First-principles data

According to r2SCAN with hybrid band edges, amorphous Si0.9Al0.1O1.95 on GaN (remark: a learned potential made the glass) has a hole barrier from the semiconductor into the insulator of 1.80 eV.
According to DFT (r2SCAN), SrAu₂Al₂ (114) [I4/mmm] has a surface energy σ of 1.01 J/m^2.
According to r2SCAN+rVV10, P4/mmm MnIr(110) on F-43m BeTe(110) has a shortest distance across the interface of 2.23 angstrom and an interface dipole barrier of 0.393 eV.
According to r2SCAN+rVV10, PtS₂(0001) [P3̄m1] on TiO₂(110) [P4₂/mnm], fit 2 has a work of interfacial separation of 0.301 J/m^2, a shortest distance across the interface of 2.94 angstrom and an interface dipole barrier of 0.0996 eV.
According to r2SCAN+rVV10 with HSE06 band edges, the BaMg₂Bi₂(0001) [P3̄m1]/ScAlN₂(010) [Pmc2₁] [wurtzite (10-10)] heterojunction, fit 2 has a hole barrier from the film into the substrate of 2.21 eV and an electron barrier from the substrate into the film of -1.43 eV.
According to r2SCAN+rVV10, TlI(010) [Cmcm] on Al₂O₃(011̄2) [R3̄c], fit 2 has a work of interfacial separation of 0.417 J/m^2, a shortest distance across the interface of 2.78 angstrom and an interface dipole barrier of -0.125 eV.
At the r2SCAN+rVV10 level, Cu(100) [Fm3̄m] on ZnGeN₂(010) [Pna2₁] shows a shortest distance across the interface of 1.98 angstrom and an interface dipole barrier of -0.371 eV.
According to r2SCAN+rVV10, R-3 ScCl3(0001) on P63/mmc MoS2(0001) has a work of interfacial separation of 0.226 J/m^2, a shortest distance across the interface of 3.47 angstrom and an interface dipole barrier of -0.0494 eV.
At the r2SCAN+rVV10 level, the Tl(0001)/ML PtTe₂ contact shows an ideal work of separation (unrelaxed) of 0.579 J/m^2, an interlayer distance of 3.02 angstrom, a contact work function of 3.63 eV and a vacuum-level shift ΔE_vac upon sheet adsorption of 0.773 eV.
According to r2SCAN+rVV10, Rb₂PtC₂(101̄0) [P3̄m1] on Bi₂SiO₅(110) [Cmc2₁], fit 2 has a work of interfacial separation of 0.665 J/m^2, a shortest distance across the interface of 2.66 angstrom and an interface dipole barrier of -1.93 eV.
According to r2SCAN+rVV10 with HSE06 band edges, the LaCuO₂(011̄2) [R3̄m]/InN(112̄0) [P6₃mc] heterojunction has a hole barrier from the film into the substrate of -0.367 eV and an electron barrier from the substrate into the film of 2.76 eV.
According to r2SCAN+rVV10, bilayer TiOCl (remark: this method failed a lab check: normal stiffness) has an interfacial normal stiffness of 41.1 GPa/nm.
At the r2SCAN+rVV10 with HSE06 band edges level, the Ir(111)–HfO₂(1̄11) (baddeleyite structure) interface shows an n-type Schottky barrier height of 2.59 eV.
At the DFT (r2SCAN) level, Ta₂CoSi₂ [C2/m] shows a net magnetization of 0.00 μB/atom.
At the r2SCAN+rVV10 level, Al(110) [Fm3̄m] on Mg₂Ge(111) [Fm3̄m] (remark: this method failed a lab check: work of separation) shows a work of interfacial separation of 1.09 J/m^2.
At the r2SCAN+rVV10 level, Ti(0001) [P6₃/mmc] on ZnO(112̄0) [P6₃mc] shows a shortest distance across the interface of 1.94 angstrom and an interface dipole barrier of 0.226 eV.